Computed values

| Compound | System | Functional | Remark | Result |
|---|---|---|---|---|
| CHCHCHC(a) → CCHCHC(a) + H(a) on the Pt(111) facet | - | RPBE//rev-vdW-DF2 | - | intrinsic activation energy of the surface step, from the adsorbed reactant 0.77 eV |
| AlF2I_ads → AlF2_ads + I_ads on aluminum-terminated NiAl(100) | - | RPBE//rev-vdW-DF2 | - | intrinsic activation energy of the surface step, from the adsorbed reactant 0.18 eV; apparent activation energy relative to the gas-phase reactant -1.94 eV |
| CH3C(CH)(O)O(a) → CH3C(C)(O)O(a) + H(a) on the Ir(100) facet | - | optB88-vdW//rev-vdW-DF2 | the same calculation in rev-vdW-DF2 missed its lab check | intrinsic activation energy of the surface step, from the adsorbed reactant 0.83 eV |
| reaction MoH2Cp2* → MoHCp2* + H* on Si-terminated tetragonal MoSi2(112) precovered with 3.6 N(CH3)2 per nm² | periodic surface cell of 1.65 square nanometres | optB88-vdW//rev-vdW-DF2 | the same calculation in rev-vdW-DF2 missed its lab check on clean surfaces' barriers | intrinsic activation energy of the surface step, from the adsorbed reactant 0.85 eV |
| the reaction AlH(N(CH3)2)2* → Al(N(CH3)2)2* + H* on Al-terminated D023-ZrAl3(110) | - | RPBE//rev-vdW-DF2 | - | intrinsic activation energy of the surface step, from the adsorbed reactant 0.35 eV; apparent activation energy relative to the gas-phase reactant -1.42 eV |
| reaction Rh(C2H4)2(acac)* → Rh(C2H4)2* + acac* on Rh(111) precovered with 7.6 CO per nm² | 1.57 nm² cell, acac: acetylacetonate | RPBE//rev-vdW-DF2 | the barrier may be far too high, as the path may not begin at the reactant's lowest pose; DFT didn't follow the whole path; the reactant is unbound in this method, so this means little | intrinsic activation energy of the surface step, from the adsorbed reactant 1.00 eV |
| reaction HI* → H* + I* on Ru(0001) precovered with 3.1 Me-amd per nm² | 1.59 nm² cell, Me-amd: N,N'-dimethylacetamidinate | optB88-vdW//rev-vdW-DF2 | the same calculation in rev-vdW-DF2 missed its lab check on clean surfaces' barriers; the saddle is mainly another motion than the bond's breaking | intrinsic activation energy of the surface step, from the adsorbed reactant 0.43 eV; activation barrier for the back reaction starting from separately adsorbed products 2.61 eV |
| reaction NiCp2* → Ni(Cp)* + (Cp)* on Ni/Si-terminated NiSi(111) precovered with 1.3 (Cp) per nm² | periodic surface cell of 1.54 square nanometres | r2SCAN+rVV10//rev-vdW-DF2 | the same calculation in rev-vdW-DF2 missed its lab check on clean surfaces' barriers; the saddle is mainly another motion than the bond's breaking | intrinsic activation energy of the surface step, from the adsorbed reactant 1.11 eV |